Computed values

According to r2SCAN+D3(BJ), the (11-20) surface of magnesium germanium nitride (P3m1) (8.1 Å film) has an EA of 3.86 eV.
At the GGA-PBEsol level, the (010) surface of TaVO5 (P21/m) (9.3 Å film) shows a VBM depth below vacuum of 6.37 eV.